Simulation summary

When GaSbO4 (space group P21212) is calculated with DFT (r2SCAN), the ΔE_f is -1.78 eV per atom.
We ran PBEsol, at 300 K with vibrations on CaPdAs (space group P-6m2) and found that its PBEsol volume at 300 K including vibrational effects is 20.88 Å³ per atom.
When LuCo2Si2 (space group I4/mmm) (wavelength: 633, thickness: 10) is calculated with DFT-PBEsol, the minimum principal-axis plasma energy ħω_p,min is 3.54 eV, the intermediate-to-maximum principal plasma frequency ratio is 0.72, the optical reflectivity at a wavelength of 633 nm is 52 %, the plasmonic figure of merit −ε′/ε″ at 633 nm is 0.32, the CIE L* is 74 and the CIELAB a* is 6.
When CaPd2Al2 (space group P4/nmm) (wavelength: 633, thickness: 10) is calculated with DFT-PBEsol, the minimum principal-axis plasma energy ħω_p,min is 4.30 eV, the intermediate-to-maximum principal plasma frequency ratio is 1, the optical reflectivity at a wavelength of 633 nm is 73 %, the plasmonic figure of merit −ε′/ε″ at 633 nm is 1.32, the CIE L* is 88 and the CIELAB a* is -4.
When Ba4Pd5Si3 (space group R3) is calculated with r²SCAN, from the Fermi surface, the ⟨ω_p⟩ is 2.24 eV.
We ran r²SCAN+rVV10 on Ge3Si (space group P3m1) and found that its ΔE_f is 0.03 eV per atom.
When Y2AuIn (space group Fm-3m) is calculated with DFT (r2SCAN), the ρ is 8.13 g cm⁻³, the energy relative to competing phases is 70 meV atom⁻¹, the cohesive energy of the solid is 4.24 eV per atom and the D(E_F) is 0.51 per eV per atom.
When GeIrSe (space group P21/c) is calculated with r²SCAN+rVV10, averaged at 300 K, the average effective mass of holes is 0.63 m_e.